* Ag$_5$Cu$_3$ (I4mm), (100) surface plane, 5.9 Å film: DFT-HSE06 (remark: doubtful: it includes the strain energy of another functional's geometry) specific surface energy 0.97 J/m2